Q: What does DFT (PBEsol) give for wz-ZnO with a cation-site Mg concentration of 66.7% ((0001) thin film, in-plane biaxial strain +1%, one Mg₃₂Zn₁₆O₄₈ quasirandom supercell, homogeneous ferroelectric switching along the path through the planar h-BN-like configuration) (remark: the same calculation in r2SCAN+rVV10 missed its lab check; real films switch at far lower fields)?
A: The intrinsic switching field from the maximum slope of the energy path, forward is 12.9 MV/cm and the intrinsic coercive field from max. dE/dP along the path, backward switching is 12.9 MV/cm.

Task: estimate the CCSD(T)//ωB97X-D3(BJ) result for the gas-phase dissociative electron attachment e⁻ + AlH2(OtBu) → AlH2 + OtBu⁻ (remark: not checked against measurements).
Answer: thermochemical threshold at 0 K 3.22 eV

Q: What does PBE0-D3(BJ)/SMD//B3LYP-D4 give for the aqueous cleavage of the Si-Ge bond of Si(OSiH3)2(GeH3)-GeH3 (a cluster model of SiGe under its native oxide) by water (neat H₂O, direct path not via an adduct, 3 added explicit H₂O) (remark: this method missed its lab check; the change with temperature is unreliable; ωB97M-V's barriers for Ge and SiGe are far above those from measured etch rates)?
A: The log10 k (Eyring, per bond, k in s⁻¹, 80 °C, pure water) is 0.1 and the log10 k (Eyring, per bond, k in s⁻¹, 160 °C, pure water) is 1.0.

Q: What does rev-vdW-DF2 give for the reaction Rh(CH3C(O)CHC(CH2)O)(acac)* → Rh(acac)* + CH3C(O)CHC(CH2)O* on Si-terminated MnP-type RhSi(011) (axes b < a < c) (acac: acetylacetonate) (remark: this method missed its lab check; the surface itself rearranges; the saddle is mainly another motion than the bond's breaking)?
A: The E_TS − E_IS, with the adsorbed reactant as initial state is 0.14 eV.

Task: estimate the DFT (r2SCAN) result for P incorporated on the Hf sublattice (PHf) in hafnon (HfSiO₄).
Answer: no. of unpaired electrons for defect charge +1 0.0, no. of unpaired electrons for defect charge -1 0.0, no. of unpaired electrons for defect charge -2 1, no. of unpaired electrons for defect charge -3 0.0 and P site-projected magnetic moment inside the PAW augmentation sphere, defect charge -2 0.43 μ_B

Q: What does HSE06 on r2SCAN geometries give for a Zn atom (bonded to 4 O at 1.87 to 2.06 Å) in InGaZnO₄ (amorphous, low density, 5.53 g/cm³) (pristine, quenched model 1) (remark: such values missed their lab check; a learned potential made the glass)?
A: The ⁶⁷Zn quadrupole coupling C_Q (eQV_zz/h) is 22.9 MHz.

Q: What does ωB97M-V//ωB97X-D3(BJ) give for the gas-phase dissociative electron attachment e⁻ + Rh(CO)3 → Rh(CO)2⁻ + CO (remark: not checked against measurements)?
A: The thermochemical threshold at 0 K is -0.56 eV.

Q: What does DFT (PBEsol) give for the band of the wag of NH2 bonded to Si (mixed with the Si-N stretch of NH2 bonded to Si; 2 modes per cell) at the reacting site after the step N-H* + HfCl4 → N-HfCl3* + HCl on (NH₂ + H)/Si(100)-(2×1) with one pair on every dimer and all pairs oriented alike along the row (1.2 nm² surface cell) (remark: not checked against measurements; the product may have lower forms)?
A: The infrared intensity I_⊥ (per cell, field perpendicular to the surface plane) is 40 km/mol.